Calculated properties

HSE06 on r2SCAN geometries gives an O atom (bonded to 3 In and 1 Zn at 2.06 to 2.41 Å) in InGaZnO4 in the amorphous state (defect-free, quenched sample 1) (remark: such values missed their lab check; a learned potential made the glass; the sign means little, as η is near 1) a ¹⁷O QCC (C_Q) of -2.29 MHz.